First-principles data

AM05 predicts that aluminum niobate (space group No. 13) has a theoretical band gap of 3.02 eV.

HSE predicts that SrMg2TeO6 (space group R-3) (at 5 GPa) has a theoretical band gap of 5.22 eV.

HSE predicts that AgBiO2 (space group C2/m) has a theoretical band gap of 2.69 eV.

r²SCAN gives NbZrSb (space group No. 139) (+2% equibiaxial strain in (100)) a theoretical band gap of 0.00 eV.

mBJ gives NaIrTe2 (space group R3m) a theoretical band gap of 1.08 eV.

GW (G0W0 from HSE06) predicts that HfTlS₂Cl (space group No. 11) has a theoretical band gap of 2.71 eV.

GGA-PBEsol gives Zr2Ti2SnSb (space group I4mm) a theoretical band gap of 0.00 eV.

HSE gives Pb₂CaSrO₆ (space group No. 26) a theoretical band gap of 1.59 eV.

PBEsol+U predicts that WTi₆O₁₂ (space group No. 148) has a theoretical band gap of 0.00 eV.

GGA-PBEsol predicts that InTi₂Hf₃ (space group No. 65) (external pressure of 1.5 GPa) has a theoretical band gap of 0.00 eV.

HSE gives Be₃HgSe₄ (space group No. 215) a theoretical band gap of 2.65 eV.

HSE predicts that Tl₂MgCaBrCl₅ (space group No. 1) (remark: doubtful: the cells may differ in a second way, such as a distortion that only some of them made, so their differences needn't come from the stated change) has a theoretical band gap of 4.68 eV.

GGA-PBEsol predicts that SrCa4O5 (space group C2/m) (+0.8% biaxial strain in the (001) plane) has a theoretical band gap of 3.41 eV.

OFR2 gives AlZnPTe (space group No. 160) a theoretical band gap of 1.36 eV.

HSE03 predicts that HfZrNbTe6 (space group P3m1) has a theoretical band gap of 0.00 eV.

MVS gives VCa₅O₆ (space group No. 12) (remark: not the ground state) a theoretical band gap of 1.45 eV.

HSE predicts that SnCdSiO₅ (space group No. 15) has a theoretical band gap of 4.18 eV.

GGA-PBEsol gives Sc₂O₂ClBr (space group No. 99) a theoretical band gap of 3.59 eV.

rVV10 gives H₂HgNCl (space group No. 51) a theoretical band gap of 2.28 eV.

HSE gives OsPSb (space group No. 31) (keeping the OsAsSb lattice) a theoretical band gap of 0.90 eV.

rSCAN predicts that K₂S₂O₅ (space group No. 11) (-2.25% equibiaxial strain in (001)) has a theoretical band gap of 3.93 eV.

r²SCAN+D4 predicts that CdMgSSe (space group No. 156) (external pressure of 3 GPa) has a theoretical band gap of 1.86 eV.

LC-ωPBE gives ZnHg₂Cd₂Se₅ (space group No. 8) (-0.75% equibiaxial strain in (001)) a theoretical band gap of 5.36 eV.

HSE predicts that rocksalt hafnium nitride (+2% equibiaxial strain in (111)) has a theoretical band gap of 0.00 eV. In the lab, unstrained HfN (Fm-3m) shows a band gap of 0 eV (a metal, no gap).

HSE gives NiVBaP₂ (space group No. 119) (under biaxial strain of +1.6% in the (110) plane, other dimensions fixed) a theoretical band gap of 0.00 eV.

GGA-PBEsol predicts that ZnHg₃Se₄ (space group No. 38) (external pressure of 2 GPa) has a theoretical band gap of 0.00 eV.

HSE12s gives ZnZr₄Sc (space group No. 65) a theoretical band gap of 0.00 eV.

HSE predicts that VZr₂Si₂ (space group No. 127) (keeping the Nb₂VSi₂ lattice) has a theoretical band gap of 0.00 eV.

LAK predicts that Pb3Sn3S4Se2 (space group P3m1) (-1% uniaxial strain along [0001]) (remark: doubtful: it relaxed to a cell whose proportions differ from the given one's by over 8%) has a theoretical band gap of 1.02 eV.

optB86b-vdW gives RbCdCl3 (space group P63/mmc) (-1.5% biaxial strain in the (10-10) plane) a theoretical band gap of 3.50 eV.

r²SCAN predicts that hafnium oxide (space group No. 31) ([100], [010] shear strain component = +1.12%) has a theoretical band gap of 4.34 eV. Measurements on unstrained HfO2 (phase not stated) find a band gap of 5.65 eV (300 K).

HSE gives Pb₂Cd₂SeTe₃ (space group No. 156) (keeping the Cd₂Hg₂SeTe₃ lattice) a theoretical band gap of 1.27 eV.